{"compound": "alpha-alumina", "space_group": "R-3c, #167", "system": "N(O)–Ge(Al) pair, charge +1, spin 1/2, about C1 symmetry, nucleus: Al with 5 O at 1.82 to 1.98 Å and 1 N at 2.05 Å, 2.05 Å from the atom with the most spin", "method": "PBEsol on HSE06 geometries", "remark": "the sign means little, as η is near 1", "²⁷Al nuclear quadrupole coupling constant (NQCC) [MHz]": -3.92}
{"compound": "AlN (aluminum nitride)", "system": "V(Al)–S(N) pair, charge -1, spin 1/2, about C1 symmetry, nucleus: Al with 3 N at 1.86 to 1.88 Å and 1 S at 2.23 Å, 5.16 Å from the atom with the most spin", "method": "PBEsol on HSE06 geometries", "²⁷Al nuclear quadrupole coupling constant (NQCC) [MHz]": 7.70, "Voronoi atomic spin population ρ [electrons]": 0.011}